{"formula": "CH2C(C)CH2 + O → CH2C(C)CH + OH reaction with all species adsorbed on Ru(0001)", "xc": "harmonic transition-state theory on optB88-vdW//rev-vdW-DF2", "remark": "the same calculation in rev-vdW-DF2 missed its lab check on barriers", "log10 of the forward rate coefficient in s⁻¹ per surface site at 200 °C, for unit coverages of the reactants": -4.2, "log10 of the forward rate coefficient in s⁻¹ per surface site at 300 °C, for unit coverages of the reactants": -1.2, "log10 of the forward rate coefficient in s⁻¹ per surface site at 400 °C, for unit coverages of the reactants": 1.0, "log10 of the backward rate constant in site⁻¹ s⁻¹ at 300 °C and unit coverages": 5.9}